DFT results

Ca3Ni2Sn3 in C2/m, no. 12 by r2SCAN meta-GGA => shear modulus 24.9 GPa, Young's modulus 64.0 GPa, Poisson ratio 0.29, density 5.23 g/cm³, hydrostatic bulk modulus 46.6 GPa, universal anisotropy index 0.93
ZrFeAs2 in P4/nmm, no. 129 by r2SCAN meta-GGA => shear modulus 56.0 GPa, Young's modulus 146 GPa, Poisson ratio 0.30, density 7.30 g/cm³, hydrostatic bulk modulus 124 GPa, universal anisotropy index 0.46
YNiBC in P4/nmm by r2SCAN meta-GGA => shear modulus 94.2 GPa, Young's modulus 238 GPa, Poisson ratio 0.27, density 5.88 g/cm³, hydrostatic bulk modulus 169 GPa, universal anisotropy index 0.21
CaBiO2I in Cmcm by r2SCAN meta-GGA => shear modulus 21.6 GPa, Young's modulus 55.8 GPa, Poisson ratio 0.29, density 6.23 g/cm³, hydrostatic bulk modulus 40.9 GPa, universal anisotropy index 2.2